Calculated properties

Calculations on the (Ge(Y) + F(O)) complex in cubic Y2O3 (charge -1, spin 1/2, on the Y site with 6 O at a mean 2.28 Å, about C1 symmetry, nucleus: O with 1 Ge at 1.89 Å and 3 Y at 2.25 to 2.40 Å, 1.89 Å from the atom with the most spin) with DD-PBE0 on HSE06 geometries yield an isotropic hyperfine parameter a for ¹⁷O of -2.87 MHz, an anisotropic ¹⁷O hyperfine coupling constant b (A∥ = a + 2b) of -6.71 MHz, a ¹⁷O nuclear quadrupole coupling e²Qq/h of -2.94 MHz and a net spin within the atom's Voronoi cell of 0.051 electrons. Calculations on Mo(Ge) in rutile GeO2 (charge 0, spin 1, about D2h symmetry, nucleus: O with 2 Ge at 1.86 to 1.88 Å and 1 Mo at 1.99 Å, 1.99 Å from the atom with the most spin, mean of 4 alike) with r²SCAN on HSE06 geometries (remark: in a test radical the isotropic part was over 25% off the all-electron value) yield an isotropic hyperfine parameter a for ¹⁷O of -1.74 MHz and an anisotropic ¹⁷O hyperfine coupling constant b (A∥ = a + 2b) of -2.20 MHz. With PBEsol on HSE06 geometries, we obtain for the (V(Mg) + Al(Mg)) complex in MgO (charge +1, spin 1, about C2v symmetry, nucleus: O with 5 Mg at 2.02 to 2.06 Å, 3.05 Å from the atom with the most spin, mean of 2 alike) an isotropic hyperfine parameter a for ¹⁷O of -2.41 MHz, an anisotropic ¹⁷O hyperfine coupling constant b (A∥ = a + 2b) of -4.08 MHz, a ¹⁷O nuclear quadrupole coupling e²Qq/h of -0.68 MHz and a net spin within the atom's Voronoi cell of 0.115 electrons. With DFT-HSE06, we obtain for Ir on Zr's site in monoclinic ZrO2 [P21/c] (charge +3, spin 2, about C1 symmetry, nucleus: O with 1 Ir at 1.88 Å and 2 Zr at 2.26 to 2.48 Å, 1.88 Å from the atom with the most spin) an isotropic hyperfine parameter a for ¹⁷O of -9.02 MHz, an anisotropic ¹⁷O hyperfine coupling constant b (A∥ = a + 2b) of 8.46 MHz, a ¹⁷O nuclear quadrupole coupling e²Qq/h of -4.70 MHz, a η of 0.07, a net spin within the atom's Voronoi cell of 0.396 electrons and an atomic s spin population ρs (PAW sphere) of 0.007 electrons. Calculations on the (N(i) + Ta(Hf)) complex in monoclinic HfO2 [P2_1/c, #14] (charge +1, spin 1/2, about C1 symmetry, nucleus: O with 4 Hf at 2.13 to 2.29 Å, 2.79 Å from the atom with the most spin) with PBEsol on HSE06 geometries (remark: this charge is never the stable one) yield an isotropic hyperfine parameter a for ¹⁷O of -5.18 MHz, an anisotropic ¹⁷O hyperfine coupling constant b (A∥ = a + 2b) of -2.35 MHz, a ¹⁷O nuclear quadrupole coupling e²Qq/h of -0.77 MHz and a net spin within the atom's Voronoi cell of 0.014 electrons. Calculations on Ca on Al's site next to Zr on Al's site in alpha-Al2O3 [R-3c] (charge +1, spin 1/2, about C1 symmetry, nucleus: O with 4 Al at 1.87 to 2.19 Å and 1 O at 2.12 Å, with the most spin) with DFT-HSE06 yield an isotropic hyperfine parameter a for ¹⁷O of -59.6 MHz, an anisotropic ¹⁷O hyperfine coupling constant b (A∥ = a + 2b) of -81.0 MHz, a ¹⁷O nuclear quadrupole coupling e²Qq/h of -8.27 MHz, a η of 0.38, a net spin within the atom's Voronoi cell of 0.490 electrons and an atomic s spin population ρs (PAW sphere) of 0.011 electrons. With DD-PBE0 on HSE06 geometries, we obtain for C on O's site next to interstitial K in alpha-quartz SiO2 [P3221] (charge +1, spin 1, about C1 symmetry, nucleus: O with 2 Si at 1.61 to 1.62 Å, 2.71 Å from the atom with the most spin) an isotropic hyperfine parameter a for ¹⁷O of -9.71 MHz, an anisotropic ¹⁷O hyperfine coupling constant b (A∥ = a + 2b) of -2.92 MHz, a ¹⁷O nuclear quadrupole coupling e²Qq/h of -5.58 MHz and a net spin within the atom's Voronoi cell of 0.039 electrons. Calculations on Cr on Ti's site in rutile TiO2 [P42/mnm] (charge -1, spin 3/2, about D2h symmetry, nucleus: O with 2 Ti at 1.89 to 1.94 Å and 1 Cr at 1.98 Å, 1.98 Å from the atom with the most spin, mean of 4 alike) with DFT-HSE06 yield an isotropic hyperfine parameter a for ¹⁷O of 2.57 MHz, an anisotropic ¹⁷O hyperfine coupling constant b (A∥ = a + 2b) of 1.14 MHz, a ¹⁷O nuclear quadrupole coupling e²Qq/h of 2.20 MHz, a η of 0.87, a net spin within the atom's Voronoi cell of 0.017 electrons and an atomic s spin population ρs (PAW sphere) of -0.001 electrons.